DFT results

With SevenNet-0 (machine-learned potential), we obtain for monoclinic TaNbO4 [P2_1/c, monoclinic] (uniaxially strained by -3% along [100]) an average volume per atom of 12 Å³/atom.
With GGA-PBE, we obtain for orthorhombic W2MoO9 [Cmmm, orthorhombic] (uniaxially strained by -2% along [100]) a uniaxial tensile stress (negative in compression) of -7.181 GPa.
Calculations on orthorhombic NbWMo2 [Cmm2, orthorhombic] (uniaxially strained by +1.5% along [100]) with GGA-PBE yield a computed E_gap of 0.0 eV.
With PBE+D3(BJ), we obtain for trigonal PdTeSe [P3m1, trigonal] an average volume per atom of 21 Å³/atom.
Calculations on tetragonal NbTaW2 [P4/mmm, tetragonal] with SevenNet-0 (machine-learned potential) yield an isotropic shear modulus μ (Hill approximation) of 44.50 GPa, a Young's modulus E in the Hill approximation of 126.1 GPa, an elastic stiffness c11 of 310.8 GPa, an elastic stiffness c12 of 219.7 GPa, an elastic stiffness c13 of 224.3 GPa and an elastic stiffness c33 of 307.6 GPa.
Calculations on tetragonal Ba2TiSnO6 [P4/mmm, tetragonal] ((001) plane strained biaxially by -0.75%) with rigid-ion Morse (force field) yield a strain energy E_s of 1.262 meV per atom and an avg. in-plane stress (+ = tension) of -2.040 GPa.
Calculations on PbZnSeTe [R3m] with HSE06@PBE yield a computed E_g (direct) of 1.296 eV.
Calculations on rhombohedral Li2TaNbS6 [R-3, rhombohedral] with SevenNet-l3i5 (machine-learned potential) yield an average volume per atom of 19 Å³/atom.